First-principles data

We ran MACE-MPA-0 (machine-learned potential) on tetragonal Co2NiAl3 (P4/mmm, no. 123) and found that its heat of formation is -0.62 eV atom⁻¹.

When orthorhombic BaCaLa2O5 (Immm, no. 71) is calculated with GGA-PBEsol, the heat of formation is -3.07 eV atom⁻¹.

We ran GGA-PBEsol on cubic antiperovskite La3AlN and found that its heat of formation is -0.81 eV atom⁻¹.

When trigonal TiPt3S6Se2 (P3m1, no. 156) is calculated with rVV10, the heat of formation is -0.66 eV atom⁻¹.

We ran AM05 on tetragonal Zr2AuAg (P4/mmm, no. 123) and found that its heat of formation is -0.28 eV atom⁻¹.

When RuPtCuAl (F-43m) is calculated with GGA-PBEsol, the heat of formation is -0.39 eV atom⁻¹.

We ran r²SCAN on trigonal Ba3Mg2 (P-3m1, no. 164) and found that its heat of formation is 0.03 eV atom⁻¹.

We ran HSE on orthorhombic NiCd (Pnma, no. 62) and found that its heat of formation is 0.11 eV atom⁻¹.

When monoclinic ordered Ge2.5Si1.5C3 (Cm, no. 8) is calculated with PET-MAD-S 1.6 (machine-learned potential), the heat of formation is 0.47 eV atom⁻¹.

We ran HSE on monoclinic Mg2TaN3 (C2/c, no. 15) (remark: doubtful: it includes the strain energy of another functional's geometry) and found that its heat of formation is -1.18 eV atom⁻¹.

We ran HSE on LiSnBr3 (P21/m) and found that its heat of formation is -1.19 eV atom⁻¹.

We ran PBEsol+D3(BJ) on rhombohedral MgHgSeTe (R3m, no. 160) and found that its heat of formation is -0.55 eV atom⁻¹.

When YSi2NbO8 (I-4) is calculated with SCAN+rVV10 (remark: doubtful: it includes the strain energy of another functional's geometry), the heat of formation is -3.24 eV atom⁻¹.

We ran GGA-PBEsol on monoclinic Pb2ZrTiO6 (PZT 50/50) (Pm, no. 6) and found that its heat of formation is -2.39 eV atom⁻¹.

When orthorhombic TiTaSi2 (Pmc21, no. 26) is calculated with vdW-DF3-opt1 (remark: doubtful: it includes the strain energy of another functional's geometry), the heat of formation is -0.60 eV atom⁻¹.

When tetragonal CaTaGe (P4/nmm, no. 129) is calculated with GGA-PBEsol, the heat of formation is -0.45 eV atom⁻¹.

We ran PET-OMat-S (machine-learned potential) on LiTaOsPb (F-43m) and found that its heat of formation is 0.04 eV atom⁻¹.

When RuAuZn2 (P4/mmm) is calculated with MACE-MPA-0 (machine-learned potential), the heat of formation is -0.12 eV atom⁻¹.

We ran GGA-PBEsol on orthorhombic CaHN (Pnma, no. 62) and found that its heat of formation is -0.88 eV atom⁻¹.

We ran HSE on rhombohedral In5GaNP4As (R3, no. 146) and found that its heat of formation is -0.26 eV atom⁻¹.

We ran r²SCAN on tetragonal Al4NPAs2 (P-4m2, no. 115) and found that its heat of formation is -0.66 eV atom⁻¹.

When cubic Zr3VO (Pm-3m, no. 221) is calculated with r²SCAN, the heat of formation is -1.03 eV atom⁻¹.

We ran HSE on tetragonal SrRhSi (P4/nmm, no. 129) and found that its heat of formation is -0.91 eV atom⁻¹.

We ran DFT-LDA on rhombohedral SrBi2ZrO6 (R-3, no. 148) and found that its heat of formation is -2.61 eV atom⁻¹.